Task: estimate the ωB97X-D3(BJ) result for gaseous SnF(hmds)⁻ (doublet, anion of: (bis(trimethylsilyl)amido)fluorotin).
Answer: zero-point energy 6.272 eV

Task: estimate the RPBE//rev-vdW-DF2 result for the reaction Ru(acac)2(CO)2* → Ru(CH3C(O)CHC(CH2)O)(acac)(CO)2* + H* on Ru(10-15) precovered with 5.9 O per nm² (1.69 nm² cell, acac: acetylacetonate) (remark: the layer rearranges into a higher form than its reference, and a lower one may exist; the search may have missed a lower arrangement of the layer; the reactant is unbound in this method, so this means little).
Answer: activation barrier from the adsorbed reactant 1.36 eV

Task: estimate the HSE result for an interstitial C atom in α-Ge (at the measured lattice, charge +1, spin 1/2, about C2v symmetry, nucleus: Ge with 4 Ge at 2.43 to 2.45 Å, 5.54 Å from the atom with the most spin, mean of 4 alike) (remark: the isotropic part lacks core polarization).
Answer: principal ⁷³Ge hyperfine value (smallest in size) -2.46 MHz, principal ⁷³Ge hyperfine value (middle in size) -2.56 MHz and principal ⁷³Ge hyperfine value (largest in size) -4.34 MHz

Task: estimate the r²SCAN result for an O atom (neighbours In at 2.04 Å (which has 5 O), In at 2.07 Å (5 O), In at 2.15 Å (6 O); 2.74 Å from the defect) at an O vacancy holding one H (charge -1; as H on metal; the missing O was bonded to 3 In and 1 Zn; nearest metals In at 2.1 Å, In at 2.1 Å, Zn at 2.2 Å, In at 2.6 Å and Zn at 3.7 Å) in amorphous multicomponent oxide with In, Ga and Zn cations in a mole ratio of 10:1:1 (remark: not checked against measurements; a learned potential made the glass; it may ionize in a larger cell; metals trap two of the electrons, and in HSE06 such forms are almost never as stable as charge +1; without the cell's charged background, about 0.2 eV higher per unit of positive charge; with the core hole its sign may differ).
Answer: initial-state O 1s binding-energy shift (relative to its element's mean in the defect-free film) -0.32 eV and initial-state O 1s binding-energy shift (relative to the same atom without the defect) -0.96 eV

Task: estimate the r2SCAN+rVV10 result for a short-circuited Mo(110)/wurtzite Al<sub>0.67</sub>Sc<sub>0.33</sub>N(0001)/Mo(110) capacitor (8 cation planes thick, ordered alloy with zigzag chains of the rarer cation, bcc Mo strained to fit the film, abrupt single-domain model, with Pt in place of the metal of the electrode's first plane at its top interface, polarized away from the top interface, at the interface that the polarization points toward) (remark: not checked against measurements; an electrode reconstructed).
Answer: distance from the film's outermost cations to the electrode's first plane 2.60 Å, buckling of the electrode's first plane 0.38 Å, Bader charge of the nearer half of the electrode -2.96 e/nm², mean Bader charge of the film's outermost N -2.21 e and greatest height of the film's N beyond its outermost cations -0.36 Å

Task: estimate the r2SCAN+rVV10 result for the band of the scissor of NH2 bonded to Hf and Si (one mode per cell) at the reacting site after the step N-Hf(NH2)(NEtMe)2* + NH3 → N-Hf(NH2)2(NEtMe)* + HNEtMe (earlier: Hf(NEtMe)4 binds at N-H and loses NEtMe as HNEtMe, then NH3 replaces the grafted group's NEtMe with NH2, releasing HNEtMe) on (0001) face of beta-Si<sub>3</sub>N<sub>4</sub> carrying 6.0 NH<sub>2</sub> sites and 6.0 NH sites per nm² (computational cell 1.5 nm² in area) (remark: not checked against measurements; the product may have lower forms).
Answer: infrared intensity (per cell, field normal to the surface) 4.3 km/mol

Q: What does HSE give for Hf-site Au in ordered Hf<sub>0.5</sub>Zr<sub>0.5</sub>O<sub>2</sub> (Pc, #7) (spin state with total moment 1 μB for defect charge -2 and 0 μB for defect charge -3) (remark: it has rearranged away from the named sites; the host also self-traps holes; such energies were too low in their lab check)?
A: The vertical emission energy if radiative (hole capture at charge -3) is 1.61 eV and the vertical photoionization energy (hole release from charge -2) is 4.74 eV.

Task: estimate the rev-vdW-DF2 result for an ordered monolayer of the thiol C11H25NS (R-SH → RS* + ½ H2, R = 11-aminoundecyl) on clean platinum (111) surface (1-molecule cell, 3.75 molecules/nm²) (remark: not checked against measurements).
Answer: reaction energy per molecule (from the uncoated surface and the gas, negative if favourable) -2.58 eV, reaction energy per area (from the uncoated surface and the gas, negative if favourable) -9.7 eV/nm² and work function of the uncoated surface 5.97 eV

Task: estimate the HSE result for the Au adatom on freestanding monolayer 2H-WSe<sub>2</sub> under 4% biaxial tensile strain (remark: such sites, shapes and spins missed their lab check).
Answer: net spin moment (charge +1) 0.0 μB, distance from the Au atom to its nearest neighbour, Se (charge +1) 2.38 Å, height of the Au atom above the sheet's outer atomic plane (charge +1) 2.26 Å, Bader charge of the Au atom (charge +1) 0.19 e, net spin moment (charge 0) 1 μB and distance from the Au atom to its nearest neighbour, Se (charge 0) 2.56 Å

Task: estimate the PBEsol ΔSCF on r2SCAN geometries result for the complex formed by Hf-site Lu and an O vacancy in monoclinic HfO<sub>2</sub> (P2<sub>1</sub>/c, #14) (charge -1, on the O site with 4 Hf at 2.14 to 2.25 Å, atom: Hf with 6 O at 2.05 to 2.23 Å, 2.2 Å from the defect) (remark: such values missed their lab check, which had only other elements; the frozen core may make Hf's shifts 10 to 20% too large).
Answer: core-level Hf 4f binding-energy shift (relative to the perfect crystal) -0.82 eV

Task: estimate the r2SCAN with half a core hole result for an O atom (neighbours Ga at 1.88 Å (which has 5 O), Ga at 1.89 Å (4 O), In at 2.09 Å (6 O), Zn at 2.27 Å (5 O)) in amorphous multicomponent oxide with In, Ga and Zn cations in a mole ratio of 2:3:1 (defect-free, melt-quenched sample 8, broadened by 1 eV, energy scale aligned to the experimental peak of ZnO) (remark: not checked against measurements; a learned potential made the glass).
Answer: peak cross-section of the O K-edge absorption (1st of 2 peaks) 0.93 Mb and peak cross-section of the O K-edge absorption (2nd of 2 peaks) 1.12 Mb

Task: estimate the PBEsol on HSE06 geometries result for the complex formed by Al-site La and Al-site Zr in α-Al<sub>2</sub>O<sub>3</sub> (charge +2, spin 1/2, about C1 symmetry, nucleus: Zr with 6 O at 2.00 to 2.10 Å, part of the defect, 5.41 Å from the atom with the most spin).
Answer: quadrupole coupling eQVzz/h of ⁹¹Zr -28.6 MHz and net spin on the atom (in its Voronoi cell) 0.000 electrons

Task: estimate the r²SCAN result for W substituting for Sc at the coincidence interface of Al3Sc(111) with N-terminated TiN(111) (one solute atom per 0.87 nm², matched at 1:4 surface cells, rotated by 0°, TiN strained by -3.4% and -3.4%) (remark: not checked against measurements; an idealized interface, with no sites tried inside the TiN).
Answer: segregation energy from a substitutional site in bulk Al3Sc (negative if bound) (most stable site) -0.37 eV

Q: What does r2SCAN-D4//ωB97X-D3(BJ) give for the gas-phase ion-pair formation e⁻ + Ga(NMe2)3 → Ga(NMe2)2⁻ + NMe2⁺ (rearranged) + e⁻ (remark: not checked against measurements)?
A: The thermochemical threshold energy at 0 K is 7.27 eV.

Q: What does r²SCAN give for an interstitial Li atom in ZrSi<sub>2</sub> (Cmcm, #63)?
A: The Bader charge of Li is 0.78 e, the magnetic moment of Li is 0 μB, the relaxation volume is 9.7 Å³, the shortest Li-Si distance is 2.22 Å and the shortest Li-Zr distance is 2.85 Å.

Task: estimate the transition-state theory on r2SCAN+rVV10 result for the reaction Si-O + NH3 → Si-NH2 + H-O of one molecule with one Si-O bond in glassy La<sub>2</sub>Si<sub>2</sub>O<sub>7</sub> (one site chosen for a low-lying TS, bond length 1.62 Å, attacked Si neighbors: 4 O, leaving O neighbors: 1 Si + 2 La, angles to the bond: 85°, 125°) (remark: not checked against measurements; a learned potential made the glass; other bonds change too; the search is unsure in glasses with a metal; the highest of 3 saddles; includes the molecule's move from another atom, where it may react more easily; a higher saddle may lie on the way; no tunnelling or back reaction).
Answer: log10 of the rate constant in s⁻¹ (once the molecule is beside the bond, 400 °C) 1.6 and log10 of the rate constant in s⁻¹ (once the molecule is beside the bond, 900 °C) 6.4

Q: What does r2SCAN ΔSCF on r2SCAN+rVV10 geometries give for a C atom (in C4H10N; bonded to 3 H and C; one of 2 alike) of reacted SiH2(NEt2)2 (split into C4H12NSi (on Si) and C4H10N (on Si)) on unpassivated silicon (100) in the p(2×2) tilted-dimer structure (areal coverage of 0.42 per square nanometer) (remark: its lab check passed, but had no case like this; other products may be lower)?
A: The core-level C 1s binding energy (from the vacuum level of the adsorbate-free surface, calibrated to one measured line) is 289.50 eV.

Task: estimate the CCSD(T) with measured sublimation enthalpies and rev-vdW-DF2's formation energy of the solid result for the reaction 9 MoO2Br2(g) + 13 SiCl4(g) + 26 H2(g) → Mo3Si(s) + 6 MoOBr3(g) + 12 SiO(g) + 52 HCl(g).
Answer: reaction enthalpy at 298 K 52.02 eV

Q: What does rev-vdW-DF2 give for a bilayer of SnSSe (S-Sn-Se from the bottom) on SnSSe (Se-Sn-S from the bottom) midway between AcB CaB and AcB AbC stacking (site letters run upward through the stack, cations lowercase and anions uppercase) (remark: not checked against measurements; sensitive to the choice of valence shells)?
A: The energy relative to AcB CaB stacking is 22.86 meV per unit cell and the interlayer spacing between the facing atomic planes is 3.014 Å.

Task: estimate the PBEsol on r2SCAN geometries result for silver in place of an tungsten atom in amorphous Ru<sub>46</sub>W<sub>28</sub>N<sub>26</sub> (mean across local environments, one per site) (remark: not checked against measurements; a learned potential made the glass; some hops end in hardly any well; only 2 sites gave a value; sites were chosen for an easy hop of the host's atom).
Answer: barrier to hop into a neighbouring W vacancy 1.06 eV and activation energy of the vacancy hop relative to W's own (barrier difference less binding) -0.06 eV

Task: estimate the r²SCAN result for vacant O site in amorphous In–La oxide (In:La = 5:1) (mean across sites, E<sub>F</sub> at CBM, reservoir ½O<sub>2</sub>) (remark: a learned potential made the glass; not checked against measurements; some of its traps are shallow in r2SCAN, and may ionise in a larger cell; at some sites another trap is over 1 eV lower).
Answer: formation energy (charge 0) 3.93 eV

Q: What does rev-vdW-DF2 give for CH<sub>2</sub>CHCH<sub>2</sub>-precovered Rh(111) (3.0 CH<sub>2</sub>CHCH<sub>2</sub> per nm²) with adsorbed HCHO (slab area 1.01 × 10⁻¹⁴ cm² per cell)?
A: The shortest bond from adsorbate C to surface Rh is 2.08 Å, the shortest bond from adsorbate O to surface Rh is 2.16 Å, the longest C-H bond length within the adsorbate is 1.11 Å and the C-O bond length within the adsorbate is 1.40 Å.

Task: estimate the PBE0-D4//rev-vdW-DF2 result for the sublimation Ca2(C9H21N2O)2(hmds)2(s) → Ca2(C9H21N2O)2(hmds)2(g) (C9H21N2O has SMILES CCC([O-])(CN(C)C)CN(C)C) (molecular crystal, space group Pbca, 4 formula units per primitive cell, hypothetical packing copied from the Sr analogue) (remark: the same calculation in rev-vdW-DF2 missed its lab check on differences between like compounds).
Answer: static sublimation energy (no vibrations) 161.0 kJ/mol, sublimation enthalpy at 298 K (estimated as the static energy minus 2RT) 156.1 kJ/mol and D4 dispersion part of the static sublimation energy 187.5 kJ/mol

Task: estimate the RPBE//rev-vdW-DF2 result for the reaction AlH(CH3)2* → Al(CH3)2* + H* on Al-terminated γ-TiAl(110) precovered with 17.5 F per nm² (slab area 1.37 × 10⁻¹⁴ cm² per cell) (remark: the surface itself rearranges; an adsorbed state may be short-lived; it may split as it lands; the layer has a lower arrangement that the search missed; the barrier may be too high, as the path starts above the reactants' lowest state; the layer rearranges into a higher form than its reference, and a lower one may exist; the search may have missed a lower arrangement of the layer; may include a further rebuilding of the surface).
Answer: activation barrier from the adsorbed reactant 1.63 eV

Task: estimate the r2SCAN+rVV10 result for Mg+Sn co-substituted rocksalt GaN (cation-site fractions: 25% Mg, 25% Sn) (unstressed, disorder represented by a single Ga<sub>24</sub>Mg<sub>12</sub>Sn<sub>12</sub>N<sub>48</sub> quasirandom cell).
Answer: mean Bader charge of Ga 1.71 e, mean Bader charge of Sn 2.20 e, mean Bader charge of Mg 1.72 e and mean Bader charge of N -1.83 e

Task: estimate the HSE result for In-site Be in zinc-blende InP (F-43m, #216) (ground-state structure at each charge state q).
Answer: isotropic principal value of the elastic dipole (positive if it expands the crystal) (charge -1, Fermi level at the valence band top) -11.0 eV

Q: What does PBEsol on HSE06 geometries give for the complex formed by O-site C and Zr-site Si in monoclinic ZrO<sub>2</sub> (P2<sub>1</sub>/c, #14) (charge +3, spin 1/2, on the O site with 3 Zr at a mean 2.09 Å, about C1 symmetry, nucleus: Zr with 6 O at 2.02 to 2.26 Å and 1 C at 2.73 Å, 2.73 Å from the atom with the most spin) (remark: the isotropic part is numerically unsure by about 3 MHz; the isotropic part lacks core polarization)?
A: The isotropic ⁹¹Zr hyperfine coupling a is 12.6 MHz.

Task: estimate the r2SCAN+rVV10 result for one H2 molecule in glassy Na<sub>2</sub>Si<sub>2</sub>O<sub>5</sub> (at one cell's bottleneck, in a ring of 2 Na, 3 Si and 5 O atoms, centred 1.74 Å from the nearest atom of the undisturbed glass, closest contact H to O 2.01 Å, at the transition state) (remark: a learned potential made the glass; bonds of the glass change).
Answer: Bader charge of the molecule -0.03 e, bond length in the molecule 0.745 Å, largest displacement of an atom of the glass 0.77 Å and strain energy of the glass 0.27 eV

Task: estimate the HSE result for an O vacancy with added H and F near the interface of SiO2 on Si(001) (model 2) (located in Si, interface 1 at a distance of 0.8 Å) (remark: one site in one model; shallow levels aren't counted).
Answer: stable charge across the gap of Si 0.00 e

Task: estimate the DFT-LDA result for antipolar orthorhombic (Pbca) Hf<sub>0.5</sub>Zr<sub>0.5</sub>O<sub>2</sub> doped with 3.12 cat.% Ba, charge-compensated by oxygen vacancies on 1.56% of the O sites (in-plane cell vectors of the polar phase's (001) plane scaled by +2% biaxial strain, own orientation of lowest energy, one special quasi-random Zr<sub>16</sub>Hf<sub>15</sub>BaO<sub>63</sub> cell) (remark: not checked against measurements).
Answer: shortest edge of the pseudocubic cell 4.902 Å, middle edge of the pseudocubic cell 5.099 Å and longest edge of the pseudocubic cell 5.321 Å

Q: What does transition-state theory with Eckart tunneling on ωB97M-V//ωB97X-D3(BJ) give for gas-phase WOCl<sub>4</sub> + CH<sub>3</sub>CH(CH<sub>3</sub>)OH ⟶ WO(CH<sub>3</sub>CH(CH<sub>3</sub>)O)Cl<sub>3</sub> + HCl (remark: this method missed its lab check on rates; overstated, as the saddle lies below the reactants)?
A: The log10 of the rate constant in cm³ molecule⁻¹ s⁻¹ (100 °C, high-pressure limit) is -13.7, the log10 of the rate constant in cm³ molecule⁻¹ s⁻¹ (200 °C, high-pressure limit) is -14.0, the log10 of the rate constant in cm³ molecule⁻¹ s⁻¹ (300 °C, high-pressure limit) is -14.2 and the log10 of the rate constant in cm³ molecule⁻¹ s⁻¹ (400 °C, high-pressure limit) is -14.3.

Task: estimate the PBEsol on HSE06 geometries result for an N dangling bond (backed by two Al and one Ga) (charge -1; 1.1 Å into the Al0.25Ga0.75N from the interface at the N face (000-1) of Al0.25Ga0.75N; nearest its centre are N at 0.0 Å, Al at 1.8 Å and Al at 1.8 Å) in a stack of polar-oriented Al<sub>0.25</sub>Ga<sub>0.75</sub>N with SiO<sub>2</sub> overlayers (remark: atoms' shifts narrowly missed their lab check; one small model of the interface).
Answer: initial-state N 1s binding-energy shift caused by the defect (one atom 0.0 Å from the defect's centre) -2.12 eV, initial-state Al 2p binding-energy shift caused by the defect (mean over 2 atoms 1.8 Å from the defect's centre) -0.97 eV, initial-state Ga 2p binding-energy shift caused by the defect (one atom 1.9 Å from the defect's centre) -0.90 eV, initial-state Ga 2p binding-energy shift caused by the defect (one atom 2.7 Å from the defect's centre) -0.61 eV, initial-state N 1s binding-energy shift caused by the defect (mean over 2 atoms 2.9 Å from the defect's centre, the lower in value of 2 sorts there) -0.69 eV and initial-state N 1s binding-energy shift caused by the defect (one atom 2.9 Å from the defect's centre, the higher in value of 2 sorts there) -0.63 eV